DFT results

Cr replacing Zn (Cr_Zn) in tetragonal ordered Mg0.5Zn0.5Se (space group P-4m2) (ordered alloy, at the chemical-potential limit that minimizes the defect formation energy, μ_Cr = 0 eV and μ_Zn = -0.18 eV referenced to the elements) was studied in r2SCAN+rVV10 with HSE06 band edges (remark: not checked against measurements), where its energy of formation for net charge +2 with the electron chemical potential at the VBM equals -0.24 eV, its energy of formation for net charge +1 with the electron chemical potential at the VBM equals -0.12 eV, its energy of formation for net charge 0 with the electron chemical potential at the VBM equals 0.97 eV, its energy of formation for net charge -1 with the electron chemical potential at the VBM equals 3.31 eV and its formation energy for EF in the middle of the band gap equals 0.97 eV. interstitial Zr in amorphous W36Si14N50 (relaxation started from the biggest holes in the network, averaged over sites) was studied in r²SCAN (remark: not checked against measurements; a learned potential made the glass), where its dissolution energy relative to bulk Zr equals -2.46 eV. An O vacancy with added 2 H (charge +4; 1.8 Å into the amorphous HfO2 from the interface; nearest its centre are H at 1.4 Å, O at 1.8 Å and O at 1.9 Å) in a stack of bilayer of a-HfO2 on top of a-InGaZn4O7 was studied in PBEsol on HSE06 geometries (remark: atoms' shifts narrowly missed their lab check; one small model of the interface; includes a wider rearrangement of the stack; the passivant doesn't stay bonded at the defect), where its defect-induced initial-state O 1s core-level shift for one atom 1.8 Å from the defect center equals 1.13 eV, its defect-induced initial-state O 1s core-level shift for one atom 1.9 Å from the defect center equals 1.31 eV, its defect-induced initial-state O 1s core-level shift for one atom 2.0 Å from the defect center equals 1.24 eV, its defect-induced initial-state Hf 4f core-level shift for one atom 2.1 Å from the defect center equals 0.55 eV, its defect-induced initial-state Hf 4f core-level shift for one atom 2.4 Å from the defect center equals 1.00 eV and its defect-induced initial-state O 1s core-level shift for one atom 2.5 Å from the defect center equals 0.73 eV. Sb_2 cluster on the hydroxylated (-111) surface of monoclinic HfO2 with 2.3 nm⁻² terminal OH and 2.3 nm⁻² bridging OH (lowest-energy 2D structure, lying flat) was studied in r2SCAN+rVV10, where its shortest Sb-Sb distance in the cluster equals 2.65 angstrom, its shortest distance to a surface O atom equals 2.24 angstrom, its total Bader charge of the cluster equals 0.14 e, its Σm_Hirshfeld over the cluster atoms (spin only) equals 0.0 μ_B and its cluster/support interaction energy with the isolated cluster kept at its adsorbed geometry (positive for attraction) equals 1.32 eV. [Ga(H2O)6]³⁺(aq) + C6H12NO4⁻(aq) ⇌ [Ga(C6H12NO4)(H2O)2]²⁺(aq) + 4 H2O (ligand, in any protonation state: bicinate) was studied in ωB97M-V/SMD//B3LYP-D4 with 12 explicit outer waters (remark: this method missed its lab check; the method's mean absolute error on like measurements is 2.5 log units), where its base-10 logarithm of the binding constant K at 25 °C equals 11.7 and its standard reaction Gibbs energy at 25 °C equals -66.9 kJ mol⁻¹. Within r2SCAN molecular dynamics, a primary Sb recoil in Sb2Te3 (tetradymite structure, PKA bonded to 6 Te, 140-atom supercell at 0 K, r2SCAN+rVV10 lattice constants, recoil direction [-0.07 1 -0.93 -0.04], 44° off the nearest bond direction, impact parameter 2.0 Å to the Sb atom 3.8 Å ahead, single trajectory at a PKA energy of 9.95 eV) is found to have a recoil atom kinetic energy after 79.49 fs of 3.28 eV, a recoil atom kinetic energy after 114.15 fs of 0.93 eV, a recoil atom kinetic energy after 173.26 fs of 0.01 eV, a recoil atom kinetic energy after 255.76 fs of 0.12 eV, a recoil atom kinetic energy after 383.26 fs of 0.20 eV and a recoil atom kinetic energy after 578.26 fs of 0.73 eV. Rh replacing Li (Rh_Li) in LiNbO3-type LiO3Ta was studied in DD-RSH-CAM, where its nearest-neighbour Rh–O distance, charge state 0 equals 2.27 angstrom, its off-center distance of the Rh dopant, charge state 0 equals 0.21 angstrom, its nearest-neighbour Rh–O distance, charge state -2 equals 2.01 angstrom and its off-center distance of the Rh dopant, charge state -2 equals 0.89 angstrom. A complex of a N-on-B antisite defect and a B-on-N antisite defect (N_B–B_N) in h-BN (space group P63/mmc) (at the measured lattice, charge +1, spin 1/2, about Cs symmetry, nucleus: N with 3 B at 1.44 to 1.50 Å, 2.65 Å from the atom with the most spin) was studied in r2SCAN on HSE06 geometries (remark: in a test radical the isotropic part was over 25% off the all-electron value), where its isotropic part of the nitrogen-14 hyperfine tensor equals 3.41 MHz and its dipolar hyperfine coupling T of ¹⁴N (A∥ = A_iso + 2T) equals 2.79 MHz. Within PBEsol on HSE06 geometries, a complex of La replacing Hf and Al replacing Zr (La_Hf–Al_Zr) in ordered Hf0.5Zr0.5O2 (space group Pc) (polar orthorhombic phase, Hf and Zr in alternate (001) planes, charge -1, spin 1/2, about C1 symmetry, nucleus: Hf with 7 O at 2.05 to 2.27 Å, 2.11 Å from the atom with the most spin) (remark: this charge is never the stable one; the isotropic part lacks core polarization) is found to have a ¹⁷⁷Hf Fermi contact hyperfine interaction of -16.3 MHz and a ¹⁷⁷Hf anisotropic hyperfine parameter b (A∥ = a + 2b) of 0.40 MHz. Within BEEF-vdW on rev-vdW-DF2 geometries, an ordered monolayer of C6H6O (R-OH → RO* + ½ H2, R = phenyl) on pristine Ni(111) (grafting density 3.85 molecules/nm², 2 per simulation cell) (remark: this kind of calculation missed its lab check; such changes were mostly too negative; a ring has leant over, and binds through its carbons) is found to have a change in work function after coating (Δφ) of -1.24 eV. A complex of Nb replacing Zr and Cl replacing O (Nb_Zr–Cl_O) in monoclinic O2Zr (net charge -1, electron spin 1/2, host O site with 3 bonds to Zr averaging 2.09 Å, symmetry close to C1) was studied in r2SCAN on HSE06 geometries, where its summed spin population Σρ(Cl) equals 0.03 electrons, its summed spin population Σρ(Nb) equals 0.82 electrons, its summed spin population Σρ(O) equals 0.18 electrons and its summed spin population Σρ(Zr) equals -0.03 electrons. Within PBEsol on r2SCAN geometries, the recoil ejection of S from the surface of (0001)-oriented ruthenium with 1.3 × 10¹⁴ sulfur atoms/cm² added to its bare surface (topmost S, bonded to 3 Ru atoms of the slab, initial velocity along the outward normal, 0.76 nm² supercell, T = 0 K) (remark: the same calculation in r2SCAN missed its lab check on differences between elements' cohesive energies) is found to have an energy to remove a neutral S atom to infinity without relaxation of 6.64 eV. the reaction H2O2* → OOH* + H* on Ir(111) precovered with 2.5 Me-amd per nm² (1.61 nm² cell, Me-amd: N,N'-dimethylacetamidinate) was studied in RPBE//rev-vdW-DF2 (remark: an adsorbed state may be short-lived), where its reverse reaction barrier with respect to separately adsorbed products equals 0.46 eV. Within detailed balance with unit sticking on rev-vdW-DF2, HI on Pt(111) (remark: this method missed its lab check on binding energies; some starts fell apart, so it may be short-lived) is found to have a log10(k_des/s⁻¹) at 200 °C of 7.3, a log10(k_des/s⁻¹) at 300 °C of 8.5 and a log10(k_des/s⁻¹) at 400 °C of 9.3. Within r2SCAN on HSE06 geometries, a complex of Zr replacing La and Hf replacing La (Zr_La–Hf_La) in A-La2O3 (charge +1, spin 1/2, about Cs symmetry, nucleus: O with 1 Zr at 2.07 Å and 3 La at 2.40 to 2.44 Å, 2.07 Å from the atom with the most spin, mean of 2 alike) (remark: this charge is never the stable one; the sign means little, as η is near 1) is found to have an e²qQ/h for ¹⁷O of -0.58 MHz. Within HISS, an undercoordinated Si site (one dangling bond, three bonds to Si) occupied by B instead of Si near the interface between a film of HfSiO4 and its Si(001) substrate (0.6 Å into the silicon from its lower (001) interface with HfSiO4 (interface 2)) (remark: one site in one model; shallow levels aren't counted) is found to have a q(EF = E_VBM), Si of 0.00 e and a thermodynamically stable charge state for EF at the Si CBM of -1 e. Sn substituting for Al at the Σ5 (310)[001] symmetric tilt grain boundary in θ-CuAl2 (1.1 solute atoms per nm²) was studied in r²SCAN (remark: may include another fault beside the boundary), where its shortest Sn-Al contact equals 2.79 angstrom, its shortest Sn-Cu contact equals 2.89 angstrom, its net atomic charge of the Sn solute from Bader analysis equals -0.42 e and its dilation normal to the GB plane relative to the clean GB equals 0.05 angstrom. P on N's site next to interstitial H in wurtzite GaN (space group P63mc) (net spin 1 μB at charge 0 and 0 μB at charge -1, in a metastable form at charge -1) was studied in r²SCAN (remark: one charge is never the lowest (negative U); this method missed its lab check), where its E(0/-1) - E_VBM equals 1.84 eV and its E_CBM - E(0/-1) equals 0.52 eV. Within rev-vdW-DF2, the elementary reaction HfF4(ads) + SiCl3(ads) → HfF3(ads) + SiCl3F(ads) on the Si-terminated (210) surface of HfSi in the b < c < a setting (remark: this method puts whole depositions too far uphill) is found to have a reaction energy with each species adsorbed separately of 2.23 eV. The (11-20) surface of Ti2AlC (space group P63/mmc) (MAX-phase structure, 12.2 Å slab, relaxed in the 1×1 cell, cut between atomic planes 1.53 Å apart, with Ti, Al and C outermost on both sides) was studied in r²SCAN (remark: may depend on the slab's thickness; r2SCAN probably overstates the clean faces' magnetism), where its work function φ equals 3.30 eV. Within r²SCAN, an O atom (bonded to 3 In and 1 Ga; 3.46 Å from the defect) at an O vacancy holding two H (charge 0; as two H on metals; the missing O was bonded to 2 Ga and 1 Zn; nearest metals Ga at 1.6 Å, Ga at 2.1 Å, Zn at 2.1 Å, Ga at 3.2 Å and In at 3.5 Å) in In-Ga-Zn oxide (amorphous, 10:1:1 metal atomic ratio) (remark: not checked against measurements; a learned potential made the glass; includes a lasting rearrangement of the glass; with the core hole its sign may differ) is found to have an initial-state oxygen 1s core-electron binding energy minus its mean value in the film without defects of 0.05 eV and an initial-state O 1s core-level shift (CLS) from the same atom's binding energy in the pristine structure of -0.01 eV. the saddle-point configuration for an inward P hop at the Si-terminated PtSi(011) surface (b < a < c setting, 1.3 P/nm², between the most stable site within 2.37 Å of the surface and that 2.37–4.73 Å deep) was studied in rev-vdW-DF2 (remark: the saddle leads to a state with a displaced host atom), where its z(P) − z(top atoms of clean surface) equals -3.97 angstrom, its nearest P–Si separation equals 2.12 angstrom, its nearest P–Pt separation equals 2.21 angstrom and its net Bader charge of P equals -0.28 e. Within transition-state theory on r2SCAN+rVV10 with PBEsol's prefactor, one Hf adatom at the A step of Ti(0001), the step with a square microfacet (remark: this method missed its lab check on barriers) is found to have a hop frequency per pathway along the bottom of the step at 25 °C of 21 s⁻¹, a hop frequency per pathway along the bottom of the step at 100 °C of 3300 s⁻¹, a hop frequency per pathway along the bottom of the step at 250 °C of 1.1e+06 s⁻¹ and a hop frequency per pathway along the bottom of the step at 400 °C of 2.6e+07 s⁻¹. WF6 on Ge(111) terminated by one Cl atom per surface Ge atom (undissociated, 0.80 molecules/nm²) was studied in RPBE-D3//r2SCAN+rVV10 (remark: not checked against measurements), where its binding energy to the surface (negative if bound) equals -0.21 eV.